DFT results

* beta-Ga2O3, aluminum-for-gallium substitution neighboring a beryllium-for-gallium substitution, charge +1, spin 1, on the Ga site with 4 O at a mean 1.84 Å and the Ga site with 6 O at a mean 2.00 Å, about C1 symmetry, nucleus: Al with 6 O at 1.89 to 2.00 Å, part of the defect, 4.58 Å from the atom with the most spin: PBEsol on HSE06 geometries (remark: the isotropic part lacks core polarization) a_iso(²⁷Al) -0.34 MHz, ²⁷Al dipolar hyperfine coupling b (A∥ = a_iso + 2b) 0.14 MHz